Computed values

| Crystal | Symmetry | Case | Functional | Lowest zone-centre optic mode frequency (negative when imaginary) [cm-1] |
|---|---|---|---|---|
| TiNb3Se8 | No. 12 | - | SevenNet-l3i5 (machine-learned potential) | -31.55 |
| ZB InAs | - | +2.4% equibiaxial strain in (111), other strain components zero | PBEsol | 194.7 |
| Mo4N3 | No. 139 | - | MACE-MPA-0 (machine-learned potential) | -74.11 |
| RbKSn2O3 | R-3m | -1% biaxial strain in the (0001) plane | PBE | -70.22 |